Calculated properties

Compound	Space group	System	Method	Remark	Result
one sulfur atom on free-standing monolayer hexagonal BN with a six-atom pore (one missing hexagon)	-	-	rev-vdW-DF2 on r2SCAN+rVV10 geometries	barely checked against measurements	adsorption energy at the most favorable site (isolated-atom reference, positive if exothermic) 6.07 eV; energy of the deepest site relative to adsorption on the pristine sheet -5.09 eV
β-trisilicon tetranitride	P63/m	complex of a boron-for-silicon substitution and silicon on the nitrogen site (BSi–SiN), on the N site with 3 Si neighbours at a mean 1.73 Å, net spin 0 μB at charge 0 and 1 μB at charge -1	HISS + one-dimensional multiphonon theory with HSE06 coupling	the same atoms are lower as another defect; one charge is never the lowest (negative U); from an extrapolated curve; such values missed their lab check badly, and real capture can be far faster	σn (direct multiphonon, 300 K, q = 0) 2.7e-14 cm²
Co monomer on Cu(111) with a quarter of the first-layer atoms replaced by Ir	-	-	transition-state theory on r2SCAN+rVV10	not checked against measurements; the added element's arrangement is assumed	single-path hopping rate in the most favourable direction at 25 °C 11000 s⁻¹; single-path hopping rate in the most favourable direction at 100 °C 540000 s⁻¹; single-path hopping rate in the most favourable direction at 250 °C 4.5e+07 s⁻¹; single-path hopping rate in the most favourable direction at 400 °C 5.3e+08 s⁻¹
wet-etch step in which aqueous HF2⁻ and NH4⁺ together break the Ge-O bond of the GeO2 model Ge(OH)3-OGe(OH)3	-	3 further explicit waters, etchant at 1 mol/L, its parts already together, associative path	ωB97M-V/C-PCM//B3LYP-D4	this method missed its lab check	reactant-complex free energy at 25 °C, referenced to the free reactants 6.6 kJ mol⁻¹